Simulation summary

the reaction CH2OH* → HCHO* + H* on Al-terminated D023-ZrAl3(110) | optB88-vdW//rev-vdW-DF2 (remark: the same calculation in rev-vdW-DF2 missed its lab check) | activation barrier from the adsorbed reactant 0.83 eV
dissociation of adsorbed SiH3Cl into adsorbed SiH2Cl and H on the Si-terminated C54-TiSi2(111) surface precovered with 10.3 CH3/nm², 1.36 nm² cell | RPBE//rev-vdW-DF2 (remark: the surface itself rearranges; the layer rearranges into a lower form than its reference; the layer has a lower arrangement that the search missed; counts from the reactant's rearranged layer; the top may be too high, as its layer is in a higher form than the reactant's; may include a further rebuilding of the surface; the barrier may be too low, as DFT didn't follow the whole path; the reactant is unbound in this method, so this means little) | activation barrier from the adsorbed reactant 3.03 eV
SiH3CH3* ⟶ SiH2CH3* + H* on a 5.1 nm⁻² F-precovered, Si-terminated PtSi(011) surface (b < a < c), 1.58 nm² cell | RPBE//rev-vdW-DF2 (remark: it may split as it lands; the reactant is unbound in this method, so this means little) | activation barrier from the adsorbed reactant 0.51 eV
AlH2Cl(a) → AlHCl(a) + H(a) on the Al-terminated (100) face of NiAl | RPBE//rev-vdW-DF2 | activation barrier from the adsorbed reactant 0.36 eV | energy of the transition state relative to the gas-phase reactant -1.84 eV
CHCCCHCHO* → CHCCCHCO* + H* on Ir(100) | rev-vdW-DF2 (remark: this method missed its lab check) | activation barrier from the adsorbed reactant 0.64 eV
SiFCH3* → SiCH3* + F* on Co/Si-terminated CoSi2(110) | RPBE//rev-vdW-DF2 | activation barrier from the adsorbed reactant 0.64 eV
reaction SiN(CH3)2* → N(CH3)2* + Si* on Mo/Si-terminated tetragonal MoSi2(110) | optB88-vdW//rev-vdW-DF2 (remark: the same calculation in rev-vdW-DF2 missed its lab check) | activation barrier from the adsorbed reactant 0.59 eV
reaction Al(CH3CH(CH2)CH3)I* → AlI* + CH3CH(CH2)CH3* on Al/Cu-terminated θ-CuAl2(101) | r2SCAN+rVV10//rev-vdW-DF2 (remark: the same calculation in rev-vdW-DF2 missed its lab check) | activation barrier from the adsorbed reactant 0.75 eV
the reaction Ru(C2H4)F4* → RuF4* + C2H4* on Al/Ru-terminated RuAl(110) | r2SCAN+rVV10//rev-vdW-DF2 (remark: the same calculation in rev-vdW-DF2 missed its lab check; the energy of spin polarization is rev-vdW-DF2's; only an estimate, as no saddle converged; the slab's lower magnetic state isn't used) | activation barrier from the adsorbed reactant 0.74 eV
the reaction CH2CHCHCH2* → CH2CHCHCH* + H* on Al-terminated Ni2Al3(10-11) | rev-vdW-DF2 (remark: this method missed its lab check) | activation barrier from the adsorbed reactant 1.84 eV | energy of the transition state relative to the gas-phase reactant -0.72 eV
SiHF2* → SiF2* + H* on Si-terminated ZrSi2(021) (c < a < b) | rev-vdW-DF2 (remark: this method missed its lab check) | activation barrier from the adsorbed reactant 0.61 eV
elementary step SiHCl2* → SiCl2* + H* on the Si-terminated (210) surface of HfSi (cell with b < c < a) | optB88-vdW//rev-vdW-DF2 (remark: the same calculation in rev-vdW-DF2 missed its lab check) | activation barrier from the adsorbed reactant 0.71 eV
CH2CHCH* → CHCHCH* + H* on δ-Ni2Si(100) (b < a < c), Ni-terminated, 15.3 Si nm⁻² precoverage, 1.05 nm² cell | r2SCAN+rVV10//rev-vdW-DF2 (remark: the same calculation in rev-vdW-DF2 missed its lab check on clean surfaces' barriers; the surface itself rearranges) | activation barrier from the adsorbed reactant 1.73 eV
HCHO* → HCO* + H* on Ru(0001) precovered with 11.8 F/nm², 1.02 nm² cell | RPBE//rev-vdW-DF2 (remark: the barrier may be far too high, as the path may not begin at the reactant's lowest pose; the top lies below the separated reactants or products) | activation barrier from the adsorbed reactant 1.11 eV | reverse activation barrier from the separately adsorbed products -0.04 eV | energy of the transition state less that on the clean surface, both relative to the gas 1.13 eV
reaction CH2NCCH* → CHCN* + CH2* on Al/Cu-terminated η2-CuAl(001) (axes b < c < a) | RPBE//rev-vdW-DF2 | activation barrier from the adsorbed reactant 1.25 eV | energy of the transition state relative to the gas-phase reactant -1.34 eV
reaction Sc(Me-amd)Cp2* → ScCp2* + Me-amd* on Al/Sc-terminated Al3Sc(111) precovered with 6.9 H per nm², 2.03 nm² cell, Me-amd: N,N'-dimethylacetamidinate | rev-vdW-DF2 (remark: this method missed its lab check on clean surfaces' barriers; the search may have missed a lower arrangement of the layer; only an estimate, as no saddle converged; further bonds break past the saddle) | activation barrier from the adsorbed reactant 1.09 eV